BeGaAlTe4 (I-4), +1.6% biaxial strain in the (001) plane | HSE06 | cell length a: 5.947 Å | lattice parameter c: 11.62 Å | volumetric mass density: 4.977 g/cc | average nearest-neighbor distance: 2.528 Å | shortest bond length from Te to its first coordination sphere: 2.482 Å | first-shell Te bond distance (max.): 2.649 Å
KBr2 (C2/m, monoclinic) | PET-OMAD-S (machine-learned potential) | average volume per atom: 39.2 A^3/atom
AlBP2 (P-4m2, tetragonal) | r2SCAN0 | computed minimum direct band gap: 2.151 eV
In2SSe2 (Cc) | PBEsol | reciprocal of the direction-averaged inverse hole effective mass: 0.394 mₑ | polycrystalline shear modulus in the Voigt-Reuss-Hill approximation: 13.54 GPa | Hill-averaged Young's modulus: 34.09 GPa | Poisson's ratio (Voigt–Reuss–Hill average): 0.259 | aggregate compressional wave velocity VP: 2.885 km/s
InGa4AlAs6 (P3m1) | PBEsol | ΔHf: -0.29 eV per atom
PbCd4SeTe4 (I4/mmm, tetragonal), in the PbSn4SeTe4 lattice | rev-vdW-DF2 | near-Fermi-level density of states (DOS, window half-width ≈ 0.2 eV): 0.459 states/eV per atom
SrCaAu2Ga2 (P-3m1) | rev-vdW-DF2 | softest optical mode frequency at q = 0 (negative if unstable): 47.69 cm⁻¹
MgSbAs (Pna2_1, orthorhombic) | MS2 | average volume per atom: 30.8 A^3/atom
MgZnGeS4 (I-4, tetragonal), -1.2% [110] uniaxial strain | PBEsol | strain energy Es: 0.603 meV/atom | stress along the uniaxial loading direction (positive for tension): -0.765 GPa
TiAg2Al3 (Pm, monoclinic), in the TiCu2Al3 lattice | PBEsol | near-Fermi-level density of states (DOS, window half-width ≈ 0.2 eV): 0.351 states/eV per atom | intraband plasma frequency ωp (isotropic average): 4.539 eV | ρ0λ averaged over transport directions: 15.17 10⁻¹⁶ Ω m²
TaIr5Al4 (P4/mmm) | PET-OMAD-S (machine-learned potential) | average volume per atom: 13.8 A^3/atom
PdPtAl4 (P4/mmm) | HSE06 | computed energy gap: 0.00 eV
TiPt2Ni (I-4m2, tetragonal) | r²SCAN | phonon-limited basal-plane resistivity at 300 K: 25.74 μΩ·cm | ρph(300 K) along c: 16.06 μΩ·cm | λep: 0.258 | electron mean free path at 300 K: 7.893 nm
Pt2B (Fm-3m, cubic) | HSE06 | near-Fermi-level density of states (DOS, window half-width ≈ 0.2 eV): 0.213 states/eV per atom | avg. Fermi velocity vF: 12.79 10⁵ m/s
ScCuO2 (P-42_1m, tetragonal) | PBEsol | softest optical mode frequency at q = 0 (negative if unstable): -29.80 cm⁻¹
RbBaAgVSe4 (I-4) | PET-OMat-S (machine-learned potential) | elastic modulus C11: 43.63 GPa | elastic modulus C12: 19.83 GPa | elastic modulus C13: 15.66 GPa | elastic modulus C33: 42.40 GPa | elastic modulus C44: 2.82 GPa